GdPd2Hg (Fm-3m) / DFT (r2SCAN) / ΔEf -0.67 eV per atom
K3As7 (P6_3) / r2SCAN+rVV10 / net spin moment 0.00 μ_B/atom